First-principles data

a collision-limit estimate on ωB97M-V//PBE0-D3(BJ) predicts that the gas-phase reaction Ta(NMe2)5 → Ta(NMe2)4 + NMe2 (remark: not checked against measurements) has a log10 k_∞ (s⁻¹), upper bound, 400 °C of -0.6.

a collision-limit estimate on ωB97M(2)//PBE0-D3(BJ) gives the gas-phase reaction Ru(CO)4(CNMe) → Ru(CO)4 + CNMe (CNMe: methyl isocyanide) (remark: not checked against measurements) a log10 k_∞ (s⁻¹), upper bound, 200 °C of -0.2.

a collision-limit estimate on ωB97M(2)//PBE0-D3(BJ) gives the gas-phase reaction Pt(C5Me5)Me3 → PtMe3 + C5Me5 (remark: not checked against measurements; far from the other functionals) a log10 k_∞ (s⁻¹), upper bound, 200 °C of -18.5, a log10 k_∞ (s⁻¹), upper bound, 300 °C of -11.6 and a log10 k_∞ (s⁻¹), upper bound, 400 °C of -6.9.

a collision-limit estimate on r²SCAN-D4//PBE0-D3(BJ) gives the gas-phase reaction Os(PF3)5 → Os(PF3)4 + PF3 (remark: not checked against measurements) a log10 k_∞ (s⁻¹), upper bound, 300 °C of 0.2.